Calculated properties

According to r²SCAN+rVV10, KBa7Fe3GeS16 (Pm) has a theoretical density of 4.03 g/cm^3, a decomposition energy ΔE$_d$ (compound minus competing phases) of 56 meV atom⁻¹, a cohesive energy of 4.56 eV per atom and a DOS(E$_F$) of 0.09 per eV per atom.
According to r2SCAN, UNi$_4$As$_2$ (P4$_2$/mnm, #136) has a theoretical density of 10.53 g/cm^3, a decomposition energy ΔE$_d$ (compound minus competing phases) of 7 meV atom⁻¹, a cohesive energy of 4.76 eV per atom and a DOS(E$_F$) of 0.74 per eV per atom.
According to r2SCAN, V$_3$W$_2$O$_{12}$ (Pbcn, #60) has a theoretical density of 4.39 g/cm^3, a decomposition energy ΔE$_d$ (compound minus competing phases) of 66 meV atom⁻¹, a cohesive energy of 6.19 eV per atom and a DOS(E$_F$) of 0.18 per eV per atom.
At the r²SCANh level, Cu$_8$HgCd$_{15}$In$_7$BS$_{32}$ (P1, #1) shows a theoretical density of 4.83 g/cm^3.
At the r²SCAN+U level, Ba$_2$CaCrO$_6$ (Cmc2$_1$, #36) shows a theoretical density of 3.94 g/cm^3 and a decomposition energy ΔE$_d$ (compound minus competing phases) of 108 meV atom⁻¹.
According to r²SCAN+rVV10, FrPaS3 (Pm-3m) has a theoretical density of 6.19 g/cm^3 and a decomposition energy ΔE$_d$ (compound minus competing phases) of -71 meV atom⁻¹.
According to r2SCAN, Ti9Nb9Zn17Ga37 (C2) (no spin) has a theoretical density of 7.53 g/cm^3, a cohesive energy of 3.53 eV per atom and a DOS(E$_F$) of 0.235 per eV per atom.
According to r2SCAN, V10FeAl (P-3m1) has a theoretical density of 6.12 g/cm^3, a decomposition energy ΔE$_d$ (compound minus competing phases) of 36 meV atom⁻¹, a cohesive energy of 4.67 eV per atom and a DOS(E$_F$) of 0.80 per eV per atom.